Computed values

At the r2SCAN meta-GGA level, an O atom (bonded to 1 Ga and 2 Zn; 3.48 Å from the defect) at interstitial H (charge -1; as a hydroxyl; nearest metals Zn at 2.4 Å, Zn at 2.5 Å, In at 2.7 Å, In at 2.8 Å and Ga at 3.2 Å) in InGaZnO$_{4}$ (amorphous, quench rate = 270 K/ps) (remark: not checked against measurements; a learned potential made the glass; metals trap two of the electrons, and in HSE06 such forms are almost never as stable as charge +1; without the cell's charged background, about 0.2 eV higher per unit of positive charge; with the core hole its sign may differ) shows an initial-state O 1s core-level shift (CLS) from the mean O binding energy in the defect-free film of -0.47 eV and an initial-state O 1s core-level binding energy shift relative to the same atom in the defect-free structure of -0.64 eV.